antipolar Pbca ZrO2 co-doped with 12.5% Gd and 6.25% Ti on the cation sublattice and charge-compensated by 3.12% vacancies on the O sublattice, fully relaxed, single Zr26Gd4Ti2O62 SQS
functional: r2SCAN
remark: not checked against measurements
shortest pseudocubic lattice parameter: 5.091 angstrom
length of the middle pseudocubic axis: 5.151 angstrom
longest pseudocubic lattice parameter: 5.283 angstrom

monoclinic P21/c Hf0.5Zr0.5O2, epitaxial constraint: polar phase (001), biaxial strain +1%, orientation of lowest energy for this phase, 1 SQS, Hf16Zr16O64
functional: r2SCAN+rVV10
remark: not checked against measurements
shortest pseudocubic lattice parameter: 5.090 angstrom
length of the middle pseudocubic axis: 5.220 angstrom
longest pseudocubic lattice parameter: 5.303 angstrom

monoclinic (P21/c) HfO2 with Si on 6.25% of the cation sites, stress-free, one quasi-random Hf30Si2O64 cell
functional: r2SCAN+rVV10
remark: not checked against measurements
shortest pseudocubic lattice parameter: 5.094 angstrom
length of the middle pseudocubic axis: 5.104 angstrom
longest pseudocubic lattice parameter: 5.326 angstrom

Lu-substituted m-phase Hf0.5Zr0.5O2 (P21/c) with a Lu cation fraction of 12.5% and a compensating O-vacancy fraction of 3.12%, fully relaxed, single Hf14Zr14Lu4O62 SQS
functional: r2SCAN
remark: not checked against measurements
shortest pseudocubic lattice parameter: 5.182 angstrom
length of the middle pseudocubic axis: 5.204 angstrom
longest pseudocubic lattice parameter: 5.341 angstrom

calcium-doped tetragonal ZrO2 (space group P42/nmc) with Ca on 3.12% of its cation sites and compensating vacancies on 1.56% of its O sites, epitaxial constraint: polar phase (111), biaxial strain +2%, orientation of lowest energy for this phase, 1 SQS, Zr31CaO63
functional: r2SCAN+rVV10
remark: not checked against measurements; the tetragonal cell is distorted, and is tetragonal only on average
shortest pseudocubic lattice parameter: 5.126 angstrom
length of the middle pseudocubic axis: 5.128 angstrom
longest pseudocubic lattice parameter: 5.241 angstrom

P21/c HfO2 with 6.25% of the cations replaced by Si, epitaxial constraint: polar phase (111), biaxial strain +3%, orientation of lowest energy for this phase, 1 SQS, Hf30Si2O64
functional: PBEsol
remark: not checked against measurements
shortest pseudocubic lattice parameter: 4.953 angstrom
length of the middle pseudocubic axis: 5.162 angstrom
longest pseudocubic lattice parameter: 5.253 angstrom

Sc-substituted m-phase Hf0.5Zr0.5O2 (P21/c) with a Sc cation fraction of 6.25% and a compensating O-vacancy fraction of 1.56%, epitaxial constraint: polar phase (111), biaxial strain +2%, orientation of lowest energy for this phase, 1 SQS, Hf15Zr15Sc2O63
functional: PBEsol
remark: not checked against measurements
shortest pseudocubic lattice parameter: 4.947 angstrom
length of the middle pseudocubic axis: 5.111 angstrom
longest pseudocubic lattice parameter: 5.308 angstrom

Sc,F-codoped t-HfO2 (P42/nmc) with 12.5% Sc on the cation sublattice and 6.25% F on the anion sublattice, fully relaxed, single Hf28Sc4O60F4 SQS
functional: r2SCAN
remark: not checked against measurements; the tetragonal cell is distorted, and is tetragonal only on average
shortest pseudocubic lattice parameter: 5.062 angstrom
length of the middle pseudocubic axis: 5.092 angstrom
longest pseudocubic lattice parameter: 5.199 angstrom